r²SCAN+rVV10 gives AgHg$_{2}$BSe$_{4}$ (space group Pmn2$_{1}$) a mass density of 7.35 g/cc, a formation energy with respect to competing phases of 31 meV atom⁻¹ and an E$_{coh}$ per atom of 2.90 eV atom⁻¹.

r²SCAN+U predicts that Rb$_{2}$CeMnO$_{4}$ (space group P2/m) has a mass density of 5.38 g/cc and a formation energy with respect to competing phases of 56 meV atom⁻¹.

r²SCAN+rVV10 predicts that Cs$_{2}$ZnF$_{4}$ (space group I4/mmm) has a B$_{0}$ of 43 GPa.

RPBE gives the (10-12) surface of MnPtAl (space group P63/mmc) (slab: large) a N adsorption energy (RPBE) of -0.56 eV, an O adsorption energy (RPBE) of -1.10 eV and a difference in energy of adsorption (N minus O) at the GGA-RPBE level of 0.54 eV.

r²SCAN predicts that CoSn$_{2}$ (space group I4/mcm) has a largest local moment of 0.59 μB, a magnetization of 0.00 T, an abs(P(E$_{F}$)) of 0.00 % and a magnetic energy difference ΔE = E$_{other}$ − E$_{FM}$ (lowest-energy other order) of -18 meV per magnetic atom.

r²SCAN+rVV10 predicts that TlSe-type TlInSe$_{2}$ has a mass density of 7.09 g/cc, a formation energy with respect to competing phases of -41 meV atom⁻¹ and an E$_{coh}$ per atom of 3.25 eV atom⁻¹. Experimentally, it has a density of 7.18 g/cm³ (tetragonal, single crystal, 293 K).

HSE gives La$_{7}$Cu$_{16}$ZnO$_{32}$ (space group P1) a volume of 11.8 Å^3/atom.

r²SCAN+rVV10 gives Be$_{2}$SnSiAs$_{4}$ (space group I-4) a total magnetic moment per atom of 0.00 Bohr magnetons per atom.

HSE gives high-pressure orthorhombic FeP$_{4}$ a calculated smallest direct gap of 2.18 eV. Experimentally, FeP4 (monoclinic, P21/c) has a band gap of 0.32 eV (300 K, thermal gap, twice the resistivity activation energy, resistivity vs temperature).

r²SCAN predicts that Sr$_{4}$V$_{3}$O$_{10}$ (space group I4/mmm) has an elongation ratio of the Wulff shape of 1, a degree of flatness of the equilibrium particle shape of 1.467, a percentage of total facet area from the dominant form in the equilibrium morphology of 42 %, an area-averaged γ of the equilibrium crystal shape (ECS) of 0.99 J m⁻², a formation energy ΔE$_{f}$ for a 5 nm crystallite of -2.941 eV atom⁻¹ and an ECS sphericity of 0.86.

r²SCAN predicts that Ti$_{4}$Sb$_{3}$ (space group I-43d) has a shear modulus G of 62 GPa and a Young's modulus of 157 GPa.

r²SCAN+rVV10 predicts that V$_{\mathrm{Si}}^{×}$ in Rb$_{4}$SiS$_{4}$ (space group P4$_{2}$/nmc) has a total magnetic moment change ΔM upon vacancy formation of 0.00 μB.

r²SCAN+rVV10 gives Sc2ZrN3 (space group Immm) (remark: 100% if the elements aren't told apart) a percentage of total facet area from the dominant form in the equilibrium morphology of 67 %.

r²SCAN gives the (001) surface of Fe5GeB2 (space group I4/mcm) (remark: on (001), next to Fe) a final-state energy for H$_{2}$ dissociation onto adjacent sites (r2SCAN) of -0.19 eV.

r²SCAN gives F$_{\mathrm{i}}$ in ordered Ge$_{0.1875}$Si$_{0.8125}$ (space group P1) (remark: may include the filling of a band, with the framework broken) a F binding energy (one added atom) of 1.54 eV.

GGA-PBEsol gives Lu$_{4}$SiS$_{3}$ (space group I4/mmm) a total magnetic moment per atom of 0.00 Bohr magnetons per atom.

r²SCAN gives K$_{3}$InP$_{2}$ (space group Ibam) a mass density of 2.58 g/cc, a formation energy with respect to competing phases of -23 meV atom⁻¹ and an E$_{coh}$ per atom of 2.49 eV atom⁻¹. In experiments on it, the density is 2.58 g/cm³ (orthorhombic, X-ray density).

r²SCAN+rVV10 gives Sc$_{6}$In$_{2}$O (space group Fm-3m) a total magnetic moment per atom of 0.42 Bohr magnetons per atom.

r²SCAN+U predicts that Sc$_{2}$V$_{2}$O$_{7}$ (space group Fd-3m) has a total magnetic moment per atom of 0.18 Bohr magnetons per atom.

r²SCAN gives Ti$_{3}$WMo$_{2}$B$_{4}$ (space group Amm2) a volume of 11.3 Å^3/atom.

r²SCAN predicts that Fe3Zn4 (space group P63/m) has a shear modulus G of 54 GPa and a Young's modulus of 143 GPa.

r²SCAN predicts that MgSO4 (space group Pnma) (remark: with most of the surface rearranged) has an elongation ratio of the Wulff shape of 1.17, a degree of flatness of the equilibrium particle shape of 1.28, a percentage of total facet area from the dominant form in the equilibrium morphology of 51 %, an area-averaged γ of the equilibrium crystal shape (ECS) of 0.62 J m⁻², a formation energy ΔE$_{f}$ for a 5 nm crystallite of -2.058 eV atom⁻¹ and an ECS sphericity of 0.905.

the study of adsorption in BEEF-vdW (on RPBE's structures) predicts that ordered Cu$_{2}$Sn$_{0.5}$Ge$_{0.5}$ (150) (space group Cmcm) has a BEEF-vdW ensemble spread in ΔE$_{ads}$(COOH) of 0.21 eV, a BEEF-vdW ensemble uncertainty in the adsorption energy difference between COOH and HCOO of 0.16 eV and a BEEF-vdW ensemble spread in ΔE$_{ads}$(HCOO) of 0.23 eV.

r²SCAN gives BiScO$_{4}$ (112) (space group I4$_{1}$md) (remark: may be polar) an E$_{surf}$ of 1.26 J m⁻².